Task: estimate the r²SCAN result for Ca on Zr's site next to Mg on Zr's site in monoclinic ZrO2 (space group P21/c).
Answer: pairing energy for Ca_Zr^2- + Mg_Zr^2- -> (Ca_Zr–Mg_Zr)^4- (isolated defects minus complex) -0.57 eV